[r2SCAN+rVV10] bare W(110) slab, HfCl4 adsorbed on a full inhibitor layer of 1-hexene (bound by BuCHCH2 → C6H11* + ½ H2; 3.4 per nm²), less one molecule per cell,, in-plane cell area 1.48 nm² (remark: not checked against measurements; it binds more strongly between the inhibitors): adsorption energy for molecular (undissociated) adsorption, negative if favourable = -0.65 eV
[r2SCAN+rVV10] OH-terminated amorphous HfO₂ (6.7 OH nm⁻²), tetrakis(dimethylamido)hafnium adsorbed on a full inhibitor layer of hexamethyldisilazane (bound by SiMe3(NHSiMe3) + H* → SiC3H9* + SiC3H11N; 2.5 per nm²), less one molecule per cell,, in-plane cell area 1.19 nm² (remark: not checked against measurements; one patch of a glass that a learned potential made): adsorption energy for molecular (undissociated) adsorption, negative if favourable = -1.03 eV
[r2SCAN+rVV10] F-terminated TiN(111) (a full F monolayer on the sites of the next N layer), butanethiol adsorbed, in-plane cell area 0.93 nm² (remark: not checked against measurements): adsorption energy for molecular (undissociated) adsorption, negative if favourable = -0.45 eV
[optB88-vdW//r2SCAN+rVV10] β-Si₃N₄(0001) surface terminated with 6.0 OH nm⁻² and 6.0 NH nm⁻², aniline adsorbed, in-plane cell area 1.50 nm² (remark: not checked against measurements; the slab has a lower form): adsorption energy for molecular (undissociated) adsorption, negative if favourable = -0.86 eV
[HSE06-D3(BJ)//r2SCAN+rVV10] amorphous TiO2 with 4.1 OH per nm², bis(ethylcyclopentadienyl)ruthenium adsorbed on a full inhibitor layer of bis(dimethylamino)dimethylsilane (bound by SiMe2(NMe2)2 + H* → SiC4H12N* + C2H7N; 2.0 per nm²), 1.46 nm² cell (remark: not checked against measurements; one patch of a glass that a learned potential made): adsorption energy for molecular (undissociated) adsorption, negative if favourable = -0.89 eV
[optB88-vdW//r2SCAN+rVV10] bare Ru(0001) slab, H2O adsorbed on a full inhibitor layer of HCOOH (bound by HCOOH → CHO2* + ½ H2; 7.6 per nm²), in-plane cell area 1.57 nm² (remark: r2SCAN+rVV10 missed its lab check on layers' densities and losses): adsorption energy for molecular (undissociated) adsorption, negative if favourable = -0.84 eV
[HSE06-D3(BJ)//r2SCAN+rVV10] OH-terminated amorphous SiO₂ (4.1 OH nm⁻²), tetrakis(dimethylamido)hafnium adsorbed on a full inhibitor layer of butanoic acid (bound by nPrCOOH + OH* → C4H7O2* + H2O; 3.4 per nm²), less one molecule per cell,, in-plane cell area 1.45 nm² (remark: not checked against measurements; one patch of a glass that a learned potential made; the slab has a lower form): adsorption energy for molecular (undissociated) adsorption, negative if favourable = -0.91 eV
[RPBE//r2SCAN+rVV10] bare Mo(110) slab, octylphosphonic acid adsorbed, in-plane cell area 1.54 nm² (remark: not checked against measurements; crowded by its periodic images): adsorption energy for molecular (undissociated) adsorption, negative if favourable = 0.06 eV
[rev-vdW-DF2//r2SCAN+rVV10] amorphous Al2O3 with 7.2 OH per nm², thiophene adsorbed, 1.11 nm² cell (remark: not checked against measurements; includes a surface proton's move; one patch of a glass that a learned potential made; the slab has a lower form): adsorption energy for molecular (undissociated) adsorption, negative if favourable = -0.65 eV
[optB88-vdW//r2SCAN+rVV10] amorphous MoO3 with 4.1 OH per nm² (a model of molybdenum's native oxide), HfCl4 adsorbed on a full inhibitor layer of aniline (bound by aniline + OH* → C6H6N* + H2O; 2.7 per nm²), less one molecule per cell,, 1.46 nm² cell (remark: not checked against measurements; one patch of a glass that a learned potential made): adsorption energy for molecular (undissociated) adsorption, negative if favourable = -1.40 eV
[r2SCAN+rVV10] OH-covered Cu₂O(100) (5.6 bridging OH per nm²), a model for native Cu oxide, tricarbonyl(trimethylenemethane)ruthenium adsorbed on a full inhibitor layer of aniline (bound by aniline + OH* → C6H6N* + H2O; 4.2 per nm²), less one molecule per cell,, in-plane cell area 1.43 nm² (remark: not checked against measurements): adsorption energy for molecular (undissociated) adsorption, negative if favourable = -0.67 eV
[rev-vdW-DF2//r2SCAN+rVV10] bare Cu(111) slab, CF3COOH adsorbed, in-plane cell area 0.88 nm² (remark: this method missed its lab check on desorption): adsorption energy for molecular (undissociated) adsorption, negative if favourable = -0.40 eV
[r2SCAN+rVV10] (0001)-oriented 4H-SiC whose topmost Si atoms each carry one OH, tricarbonyl(trimethylenemethane)ruthenium adsorbed, in-plane cell area 0.98 nm² (remark: not checked against measurements; on the hexagonally stacked one of this polytype's two terraces): adsorption energy for molecular (undissociated) adsorption, negative if favourable = -0.50 eV